First-principles data

Compound; Space group; Theory; Result
C₁₃H₁₆N₂O₂S; P1̄, No. 2; r2SCAN + SOC; "valence-band spin-splitting energy 0.00 meV; coefficient α of the SOC-induced valence-band spin splitting 0.00 eV Å; energy separation of the spin-split conduction bands 0.00 meV; spin-splitting strength α in the conduction band 0.00 eV Å"
NH3BH3; Pmn21; r2SCAN + SOC; "valence-band spin-splitting energy 0.00 meV; energy separation of the spin-split conduction bands 0.00 meV"
strontium hexagallate; P6₃mc, No. 186; r2SCAN + SOC; "valence-band spin-splitting energy 0.00 meV; energy separation of the spin-split conduction bands 0.00 meV"
YAg(SeO₄)₂; R3̄, No. 148; r2SCAN + SOC; "valence-band spin-splitting energy 0.00 meV; coefficient α of the SOC-induced valence-band spin splitting 0.00 eV Å; energy separation of the spin-split conduction bands 0.00 meV; spin-splitting strength α in the conduction band 0.00 eV Å"
CsAu(SO₄)₂; P2₁/c, No. 14; r2SCAN + SOC; "valence-band spin-splitting energy 0.00 meV; coefficient α of the SOC-induced valence-band spin splitting 0.00 eV Å; energy separation of the spin-split conduction bands 0.00 meV; spin-splitting strength α in the conduction band 0.00 eV Å"
K3AlBi2; Ibam; r2SCAN + SOC; "valence-band spin-splitting energy 0.00 meV; coefficient α of the SOC-induced valence-band spin splitting 0.00 eV Å; energy separation of the spin-split conduction bands 0.00 meV; spin-splitting strength α in the conduction band 0.00 eV Å"
TlPbSbCl₆; P3̄1c, No. 163; r2SCAN + SOC; "valence-band spin-splitting energy 0.00 meV; coefficient α of the SOC-induced valence-band spin splitting 0.00 eV Å; energy separation of the spin-split conduction bands 0.00 meV; spin-splitting strength α in the conduction band 0.00 eV Å"
K3AgO2; Pnnm; r2SCAN + SOC; "valence-band spin-splitting energy 0.00 meV; coefficient α of the SOC-induced valence-band spin splitting 0.00 eV Å; energy separation of the spin-split conduction bands 0.00 meV; spin-splitting strength α in the conduction band 0.00 eV Å"
LiBiSnCl₆; P3̄1c, No. 163; r2SCAN + SOC; "valence-band spin-splitting energy 0.00 meV; coefficient α of the SOC-induced valence-band spin splitting 0.00 eV Å; energy separation of the spin-split conduction bands 0.00 meV; spin-splitting strength α in the conduction band 0.00 eV Å"
Li₂LaIrH₈; P3̄, No. 147; r2SCAN + SOC; "valence-band spin-splitting energy 0.00 meV; coefficient α of the SOC-induced valence-band spin splitting 0.00 eV Å; energy separation of the spin-split conduction bands 0.00 meV; spin-splitting strength α in the conduction band 0.00 eV Å"
strontium pyroarsenate; C2/m, No. 12; r2SCAN + SOC; "valence-band spin-splitting energy 0.00 meV; coefficient α of the SOC-induced valence-band spin splitting 0.00 eV Å; energy separation of the spin-split conduction bands 0.00 meV; spin-splitting strength α in the conduction band 0.00 eV Å"
KNaPbS₂; C2/m, No. 12; r2SCAN + SOC; "valence-band spin-splitting energy 0.00 meV; coefficient α of the SOC-induced valence-band spin splitting 0.00 eV Å; energy separation of the spin-split conduction bands 0.00 meV; spin-splitting strength α in the conduction band 0.00 eV Å"